Simulation summary

1. Ga₂MnBa₄S₆F₄ [No. 64], T = 300 K: r²SCAN cubic anharmonicity of the forces at classical thermal amplitudes as a percentage of the harmonic term 20, 100 × τ_4ph⁻¹/τ_total⁻¹ for heat-carrying modes 9, percentage contribution of tunneling to thermal conductivity 15
2. MnBa₃Sb₂O₉ [No. 164], T = 300 K: r2SCAN+U cubic anharmonicity of the forces at classical thermal amplitudes as a percentage of the harmonic term 16, 100 × τ_4ph⁻¹/τ_total⁻¹ for heat-carrying modes 8, percentage contribution of tunneling to thermal conductivity 9
3. diindium pentatelluride(I) [No. 9], T = 300 K: r2SCAN+rVV10 cubic anharmonicity of the forces at classical thermal amplitudes as a percentage of the harmonic term 20, 100 × τ_4ph⁻¹/τ_total⁻¹ for heat-carrying modes 11, percentage contribution of tunneling to thermal conductivity 5
4. SnCu₄P₁₀ [No. 160], T = 300 K: r²SCAN cubic anharmonicity of the forces at classical thermal amplitudes as a percentage of the harmonic term 17, 100 × τ_4ph⁻¹/τ_total⁻¹ for heat-carrying modes 15, percentage contribution of tunneling to thermal conductivity 6
5. GaIr₂Ta₂Sb [No. 122], T = 300 K: r²SCAN cubic anharmonicity of the forces at classical thermal amplitudes as a percentage of the harmonic term 12, 100 × τ_4ph⁻¹/τ_total⁻¹ for heat-carrying modes 4, percentage contribution of tunneling to thermal conductivity 1
6. ZnAl4O7 [C2/c], at 300 K: r²SCAN cubic anharmonicity of the forces at classical thermal amplitudes as a percentage of the harmonic term 13, 100 × τ_4ph⁻¹/τ_total⁻¹ for heat-carrying modes 25, percentage contribution of tunneling to thermal conductivity 19
7. V3WSe8 [Cm], at 600 K: r2SCAN+rVV10 cubic anharmonicity of the forces at classical thermal amplitudes as a percentage of the harmonic term 20, 100 × τ_4ph⁻¹/τ_total⁻¹ for heat-carrying modes 6, percentage contribution of tunneling to thermal conductivity 1
8. MgCa₂Sb₂ [No. 36], T = 600 K: r2SCAN+rVV10 cubic anharmonicity of the forces at classical thermal amplitudes as a percentage of the harmonic term 26, 100 × τ_4ph⁻¹/τ_total⁻¹ for heat-carrying modes 22, percentage contribution of tunneling to thermal conductivity 19
9. IrZnAsO₆ [No. 163], T = 600 K: r²SCAN cubic anharmonicity of the forces at classical thermal amplitudes as a percentage of the harmonic term 17, 100 × τ_4ph⁻¹/τ_total⁻¹ for heat-carrying modes 14, percentage contribution of tunneling to thermal conductivity 13
10. ordered CdSiAs₀.₅P₁.₅ [No. 5], T = 300 K: r²SCAN cubic anharmonicity of the forces at classical thermal amplitudes as a percentage of the harmonic term 17, 100 × τ_4ph⁻¹/τ_total⁻¹ for heat-carrying modes 9, percentage contribution of tunneling to thermal conductivity 1
11. Fe2Pt2O7 [Fd-3m], at 600 K: r2SCAN+U cubic anharmonicity of the forces at classical thermal amplitudes as a percentage of the harmonic term 16, 100 × τ_4ph⁻¹/τ_total⁻¹ for heat-carrying modes 14, percentage contribution of tunneling to thermal conductivity 23
12. indium monotelluride (InTe) [No. 225], T = 300 K: r2SCAN+rVV10 cubic anharmonicity of the forces at classical thermal amplitudes as a percentage of the harmonic term 28, 100 × τ_4ph⁻¹/τ_total⁻¹ for heat-carrying modes 21, percentage contribution of tunneling to thermal conductivity 2